Computed values

Within DFT-LDA, CdHgGa2Al2Te8 (No. 5) (remark: doubtful: it includes the strain energy of another functional's geometry) is found to have a ΔH_mix relative to HgGaAlTe4 (I-4) and CdGaAlTe4 (I-4) of -0.033 meV atom⁻¹.